Simulation summary

diffusion of the pair of substitutional O and a vacancy on N sites along the Σ5 (310)[001] symmetric tilt grain boundary in rock-salt TiN; r2SCAN (remark: not checked against measurements); segregation energy referenced to the identical defect in bulk TiN (negative values favor segregation) -1.00 eV